At the HSE06 level, near-interface O vacancy in Al2O3/Al0.25Ga0.75N(0001) (1.1 Å into amorphous Al2O3 from interface 1, Ga face (0001) of Al0.25Ga0.75N against Al2O3, site bonded to 2 Al + 1 Ga) (remark: one site in one model; a lower structure may be missing; this method missed its lab check) shows an E(+2/0) − EV, with EV of Al0.25Ga0.75N of 2.61 eV, an energy from the +2/0 defect transition level up to the Al0.25Ga0.75N CBM of 1.11 eV, a (+2/0) charge transition level above the VBM of amorphous Al2O3 of 2.92 eV and an EC − Et (+2/0, a-Al2O3) of 2.52 eV.